- bare α-quartz SiO2(0001) closed by siloxane bridges, etch step (*O)SiF3 + HCl(g) → *OH + SiClF3(g) (HCl breaking the last Si-O back bond; once the site has reacted with 3 HF), lateral cell size: 1.44 nm²: HSE06-D3(BJ)//r2SCAN+rVV10 with a ωB97M-V cluster correction (remark: not checked against measurements) adsorption energy before reaction (negative if bound) -0.24 eV, reaction energy (from the separated reactants to the separated products) 0.40 eV, reaction energy (from the separated reactants to the adsorbed products, before desorption) 0.04 eV, desorption energy of the gaseous product 0.36 eV
- (2×1)-reconstructed Ge(100) carrying one H on every dimer atom, etch step (*Ge)2GeBr2 + Br(g) → (*Ge)GeBr3 + *Ge• (Br• breaking the Ge-Ge back bond; once the site has reacted with 1 HBr), in-plane supercell area: 1.28 nm2: RPBE//r2SCAN+rVV10 (remark: not checked against measurements; its electronic state is in doubt; the radical is already chemically bound; without the halogen atom's spin-orbit coupling) adsorption energy before reaction (negative if bound) -0.79 eV
- wurtzite ZnO(10-10) with a hydroxylated surface: terminal OH 3.0 nm⁻², bridging OH 3.0 nm⁻², H2O 3.0 nm⁻², reaction O-H* + AlCl3 → O-AlCl2* + HCl (first ligand exchange), 1.34 nm² simulation cell: HSE06-D3(BJ)//r2SCAN+rVV10 (remark: not checked against measurements; other bonds change too) adsorption energy before reaction (negative if bound) -2.74 eV, reaction energy (from the separated reactants to the separated products) -1.87 eV, reaction energy (from the separated reactants to the adsorbed products, before desorption) -2.19 eV, desorption energy of the gaseous product 0.32 eV
- GaAs (001) (clean, c(4x4) beta reconstruction), reaction Bi(CH3)3(g) → Bi(CH3)2* + CH3* (dissociative adsorption) at the two atoms of one dimer (bare As and bare As), central member of a block of dimers, supercell area 1.28 nm²: rev-vdW-DF2//r2SCAN+rVV10 (remark: not checked against measurements) adsorption energy before reaction (negative if bound) -0.37 eV, reaction energy (from the separated reactants to the product) -0.69 eV
- (10-14)-oriented MgCl2 surface, ligand transfer Cl* + CH3COOH → CH3COO* + HCl, which hands CH3COO to a top Mg atom (originally bonded to 5 Cl), in-plane supercell area: 1.56 nm2: ωB97M-V//r2SCAN+rVV10 (remark: not checked against measurements) adsorption energy before reaction (negative if bound) -1.13 eV, reaction energy (from the separated reactants to the separated products) 0.00 eV, reaction energy (from the separated reactants to the adsorbed products, before desorption) -0.40 eV, desorption energy of the gaseous product 0.40 eV, reaction energy (from the separated reactants to the separated products, in the surface's lowest form found) -0.27 eV
- β-Si3N4(0001) functionalized with 6.0 NH2 and 6.0 NH per square nanometer, reaction N-SiH2(NH2)* + NH3 → N-SiH(NH2)2* + H2 (co-reactant's ligand exchange; following N-H* + SiH2(NEt2)2 → N-SiH2(NEt2)* + HNEt2 and then N-SiH2(NEt2)* + NH3 → N-SiH2(NH2)* + HNEt2; the grafted Si is bonded to one NH of the surface), computational cell spanning 1.50 nm^2: rev-vdW-DF2//r2SCAN+rVV10 (remark: not checked against measurements) adsorption energy before reaction (negative if bound) -0.38 eV, reaction energy (from the separated reactants to the separated products) -0.49 eV, reaction energy (from the separated reactants to the separated products, at the best site found) -0.55 eV, reaction energy (from the separated reactants to the adsorbed products, before desorption) -0.56 eV, desorption energy of the gaseous product 0.06 eV
- diamond(100)-(2×1), with one H on each dimer atom, etch step (*C)2(*CH)CH + HCl(g) → (*C)2CHCl + *CH2 (HCl breaking the C-C dimer bond), 1.01 nm² cell: r2SCAN+rVV10 (remark: not checked against measurements) adsorption energy before reaction (negative if bound) -0.17 eV, reaction energy (from the separated reactants to the product) 1.41 eV
- Si(110) with a single hydrogen atom chemisorbed on each first-layer silicon atom, etch step (*Si)(*SiH)2Si(NH2) + H2O(g) → (*Si)(*SiH)Si(NH2)(OH) + *SiH2 (H2O breaking the Si-Si chain bond), lateral cell size: 1.25 nm²: HSE06-D3(BJ)//r2SCAN+rVV10 with a CCSD(T) cluster correction (remark: not checked against measurements) adsorption energy before reaction (negative if bound) -0.26 eV, reaction energy (from the separated reactants to the product) 0.33 eV